Compound; System; Method; Remark; Transition-state energy (relative to the separated reactants) [eV]
α-cristobalite SiO2(101) surface with 4.9 single silanols/nm²; "etch step (*NH)2(*O)SiF + HF(g) + NH3(g) → (*NH)2SiF2 + *OH + NH3(g) (HF breaking the Si-O back bond, with NH3 as the proton's relay; NH in place of two of the site's O neighbours), 1.63 nm² supercell"; rev-vdW-DF2//r2SCAN+rVV10; "r2SCAN+rVV10 missed its lab check on barriers; a higher saddle may lie on the way; the products lie above the transition state; the saddle covers only a later part of the step"; -0.43